Sc4V2O9 (space group No. 165) by r²SCAN+U → ρ 4.21 g cm⁻³, E_compound − E_competing phases 48 meV/atom
Na4Sn (space group No. 166) by r²SCAN → ρ 2.43 g cm⁻³, cohesive energy per atom 1.69 eV/atom, total density of states (TDOS) at E_F 0.212 per eV per atom; vs expt.: Na4Sn (phase not stated): density = 2.315 g/cm³ (298 K)
BaMg2Cu (space group No. 63) by r²SCAN → ρ 3.76 g cm⁻³, E_compound − E_competing phases 35 meV/atom, cohesive energy per atom 2.41 eV/atom, total density of states (TDOS) at E_F 0.59 per eV per atom
Ca4As2S (space group No. 122) by r²SCAN+rVV10 → ρ 3.35 g cm⁻³, E_compound − E_competing phases 11 meV/atom, cohesive energy per atom 4.27 eV/atom
InAsSe (space group No. 55) by r²SCAN+rVV10 → ρ 5.51 g cm⁻³, E_compound − E_competing phases 21 meV/atom, cohesive energy per atom 3.24 eV/atom
Ag2S (silver(I) sulfide) (space group No. 19) by r²SCAN → ρ 7.50 g cm⁻³, E_compound − E_competing phases 21 meV/atom, cohesive energy per atom 3.00 eV/atom, total density of states (TDOS) at E_F 0.02 per eV per atom; vs expt.: Ag2S (P21/c): density = 7.32 g/cm³ (293 K), cohesive energy = 3.03 eV per atom (heats of formation)
HfSi (hafnium monosilicide) (space group No. 63) by r²SCAN → ρ 10.17 g cm⁻³, E_compound − E_competing phases -81 meV/atom, cohesive energy per atom 6.37 eV/atom, total density of states (TDOS) at E_F 0.22 per eV per atom; vs expt.: HfSi (FeB type, Pnma): density = 10.27 g/cm³
bridgmanite (magnesium metasilicate) by r²SCAN → ρ 4.10 g cm⁻³, E_compound − E_competing phases 201 meV/atom, cohesive energy per atom 5.85 eV/atom; vs expt.: density = 4.108 g/cm³ (orthorhombic perovskite)
AgV2O6 (space group No. 2) by r²SCAN+U → ρ 4.87 g cm⁻³, E_compound − E_competing phases 7 meV/atom
Zr2Co3Ge4 (space group No. 64) by r²SCAN → ρ 8.28 g cm⁻³, E_compound − E_competing phases 20 meV/atom, cohesive energy per atom 5.04 eV/atom, total density of states (TDOS) at E_F 0.54 per eV per atom
DyAl2Ge2 (space group P-3m1) by r²SCAN → ρ 5.84 g cm⁻³, E_compound − E_competing phases -47 meV/atom, total density of states (TDOS) at E_F 0.28 per eV per atom
MgSeO4 (magnesium selenate) (space group No. 63) by r²SCAN+rVV10 → ρ 3.90 g cm⁻³, E_compound − E_competing phases -80 meV/atom, cohesive energy per atom 4.27 eV/atom
Bi3AsS3 (space group R3m) by r²SCAN+D4 → ρ 6.70 g cm⁻³, E_compound − E_competing phases 80 meV/atom
perovskite MnVO3 (space group No. 62) by r²SCAN → ρ 5.21 g cm⁻³, E_compound − E_competing phases 53 meV/atom, cohesive energy per atom 5.64 eV/atom
Cu2GeTe2Se (space group Imm2) by r²SCAN → ρ 5.90 g cm⁻³, E_compound − E_competing phases 29 meV/atom, cohesive energy per atom 3.28 eV/atom, total density of states (TDOS) at E_F 0.20 per eV per atom
GaAl2N3 (space group No. 8) by r²SCAN+rVV10 → ρ 4.29 g cm⁻³, E_compound − E_competing phases 6 meV/atom, cohesive energy per atom 5.50 eV/atom